ordered InP₀.₅As₀.₂₅Sb₀.₂₅ (space group No. 1), Ge_Sb defect, on 1 of 4 sublattice sites by r²SCAN+rVV10 (remark: doubtful: it includes the strain energy of another functional's geometry) → substitution energy E_sub 0.84 eV
ordered GeS₀.₅Se₁.₅ (space group No. 5), Br_Se defect (site 1 of 2), +2% biaxial strain in the (100) plane ({001} in the parent tetragonal cell), 1/18 doping by PET-OMat-S (machine-learned potential) → substitution energy E_sub 0.08 eV
Th₃Al₂ (space group No. 127), Y_Th defect (14-fold site), on 1 of 18 sublattice sites by SevenNet-0 (machine-learned potential) → substitution energy E_sub -0.14 eV
fcc Pd, Pt_Pd defect, on 1 of 27 sublattice sites by DFT (PBEsol) (remark: doubtful: it includes the strain energy of another functional's geometry) → substitution energy E_sub -0.08 eV